Formula & Space group & Method & Remark & Result \\
\hline
ZnFeSnF6 & C2 & r2SCAN+U & - & average spin moment per Fe atom including induced moments 4 μB \\
Cr$_{2}$VS$_{4}$ & No. 12 & r2SCAN meta-GGA & With all its spins parallel, the crystal lies 158 meV per spin above this order in r2SCAN, which is far more than in the model. So its spins don't follow the model, and none of these values can be relied on & average spin moment per Cr atom including induced moments 2.81 μB; average spin moment per V atom including induced moments 2.52 μB \\
SnVSe$_{2}$ & No. 187 & r2SCAN meta-GGA & - & average spin moment per V atom including induced moments 1.09 μB \\
pyrochlore Tl$_{2}$Ru$_{2}$O$_{7}$ & - & r2SCAN meta-GGA & - & average spin moment per Ru atom including induced moments 1.89 μB \\
Fr$_{3}$CaMn$_{2}$F$_{9}$ & No. 164 & r2SCAN+U & - & average spin moment per Mn atom including induced moments 5 μB \\
K$_{2}$OsCOBr$_{5}$ & No. 62 & r2SCAN+rVV10 & - & average spin moment per Os atom including induced moments 1 μB \\
CuNiS$_{2}$ & No. 115 & r2SCAN meta-GGA & - & average spin moment per Ni atom including induced moments 1.31 μB \\
InCrF6 & R-3 & r2SCAN+U & - & average spin moment per Cr atom including induced moments 3 μB \\
CaLaCoNbO$_{6}$ & No. 7 & r2SCAN+U & - & average spin moment per Co atom including induced moments 3 μB \\
CuMg2Ta2O8 & C2/c & r2SCAN+U & - & average spin moment per Cu atom including induced moments 1 μB \\
BaScSi & No. 129 & r2SCAN meta-GGA & - & average spin moment per Sc atom including induced moments 0.79 μB \\
GaAlVF$_{6}$ & No. 149 & r2SCAN+U & - & average spin moment per V atom including induced moments 3 μB \\
TiCoPdGa & No. 216 & r2SCAN meta-GGA & - & average spin moment per Co atom including induced moments 1.85 μB \\
BaScF$_{6}$ & No. 166 & r2SCAN meta-GGA & - & average spin moment per F atom including induced moments 0.17 μB \\
MnTiO$_{4}$ & No. 119 & r2SCAN+U & - & average spin moment per Mn atom including induced moments 3 μB \\
KNi(CO$_{3}$)$_{2}$ & No. 148 & r2SCAN meta-GGA & - & average spin moment per Ni atom including induced moments 1 μB \\
TiVP$_{2}$ & No. 164 & r2SCAN meta-GGA & - & average spin moment per V atom including induced moments 1.98 μB \\
FeGa2S4 & P-3m1 & r2SCAN+rVV10 & - & average spin moment per Fe atom including induced moments 4 μB \\
Li$_{2}$CeCoF$_{8}$ & No. 65 & r2SCAN+U & - & average spin moment per Co atom including induced moments 3 μB \\
Li$_{2}$Ti$_{2}$(PO$_{4}$)$_{3}$ & No. 60 & r2SCAN+U & - & average spin moment per Ti atom including induced moments 0.50 μB \\
Zn2CrO4 & Imma & r2SCAN meta-GGA & - & average spin moment per Cr atom including induced moments 2 μB \\
V$_{6}$FeAl & No. 200 & r2SCAN meta-GGA & - & average spin moment per V atom including induced moments 0.35 μB; average spin moment per Fe atom including induced moments 1.46 μB \\
glaserite-type Rb$_{1.5}$Na$_{0.5}$RuO$_{4}$ & - & r2SCAN meta-GGA & - & average spin moment per Ru atom including induced moments 2 μB \\
Sr2RhIrO8 & P-1 & r2SCAN meta-GGA & - & average spin moment per Rh atom including induced moments 2 μB \\